Calculated properties

4H-silicon carbide, interstitial iridium atom (Ir<sub>i</sub>), 4H phase, +2 charge state, spin-1/2 state, near-Cs symmetry
functional: DD-PBE0 on HSE06 geometries
remark: this charge is never the stable one; sensitive to the k-mesh
summed spin population Σρ(C): 0.28 electrons
summed spin population Σρ(Ir): 0.44 electrons
summed spin population Σρ(Si): 0.28 electrons